DFT results

InTi$_4$SiC$_2$ in P$\bar{6}$m2, hexagonal, (11$\bar{2}$0)-oriented surface, t$_{film}$ = 4.6 Å; hybrid DFT (HSE06) (remark: doubtful: it includes the strain energy of another functional's geometry); surface energy 2.43 J/m²
Al$_5$NiCo$_2$Ru$_2$ in R$\bar{3}$m, rhombohedral; hybrid DFT (HSE06) (remark: doubtful: it includes the strain energy of another functional's geometry); formation energy -0.73 eV per atom
CsSrSbBr6 in P312, neutral Sb-on-Br antisite, 27-atom cell, from the pure elements; DFT (r2SCAN); formation energy 3.52 eV
double perovskite PtZnLa$_2$O$_6$; r²SCAN0+SOC; theoretical widest gap near the Fermi level 4.440 eV; theoretical gap between filled and empty levels 4.440 eV
Zn$_2$HfSc, slab model of the (110) surface, with a thickness of about 9 Å; DFT (PBEsol); work function 4.07 eV
VTi$_3$C$_3$ in Cmcm, orthorhombic, (001)-oriented surface, t$_{film}$ = 8.6 Å; DFT-LDA; density of states within about 0.2 eV of the Fermi level 0.472 states/eV per atom
Bi$_4$ZnMgSr$_2$ in I$\bar{4}$m2, tetragonal, (100)-oriented surface, t$_{film}$ = 11.4 Å; DFT (r2SCAN) (remark: doubtful); work function 3.89 eV
PtRh$_3$La$_2$P$_4$ in C222, orthorhombic, neutral Pt$_{Rh}$ defect (4-fold site), 30 atoms per supercell, pure elements as reference; hybrid DFT (HSE06) (remark: doubtful: it includes the strain energy of another functional's geometry); formation energy -0.04 eV
CdMgSe$_2$ in R$\bar{3}$m, rhombohedral, (11$\bar{2}$0)-oriented surface, t$_{film}$ = 5.9 Å; DFT-LDA; work function 4.89 eV
D022 InPd$_3$; hybrid DFT (HSE06) (remark: doubtful: the average over energy may be far from the value at the Fermi level itself, and can even change the other way); density of states within about 0.4 eV of the Fermi level 0.289 states/eV per atom
In$_7$P$_5$Sb$_2$ in Cm, monoclinic, Zn$_{In}$ defect (site 6 of 7), 1-in-21 replacement; HISS (remark: doubtful); net spin moment of the cell 0.000 μB; largest spin moment on one atom 0.053 μB
WCo5 in P-62m, (10-10) surface, 15.1 Å film; hybrid DFT (HSE06) (remark: doubtful: the cells may be in different spin or electronic states, so their differences needn't come from the stated change); density of states within about 0.2 eV of the Fermi level 0.353 states/eV per atom; spin polarisation near the Fermi level 19.22 %; largest spin moment on one atom 2.009 μB